TiVO4 [Cmmm], (010) surface plane, 6.5 Å thick film
functional: PBEsol
vacuum work function: 5.19 eV

ScIn3N4 [Pm-3m], C at the N position (next to 4 In and 2 Sc), with 25% carbon
functional: PBEsol
unit-cell parameter a: 4.635 Å
⟨d⟩ from the doped site to its 6 NNs: 2.318 Å
relative variation of the volume per atom: 2.023 %

Al5P2As2Sb [Imm2]
functional: PET-OMat-S (machine-learned potential)
volume per atom: 23.6 Å³/atom

Ge2TeS [P4/mmm]
functional: PBE
volume per atom: 24.0 Å³/atom

AgCuAl3 [P3m1], In substituting for Ag, 1 in 6
functional: PBEsol
remark: doubtful
substitution energy: 1.54 eV

zinc-blende AlP [F-43m]
functional: RPBE+D3
volume per atom: 20.7 Å³/atom

1T-SnSSe, 2D sheet, 2-layer slab
functional: HSE06
remark: doubtful
EA: 4.88 eV

Al3InP2As2 [Fmm2]
functional: r2SCAN
conduction-band effective mass: 0.32 m₀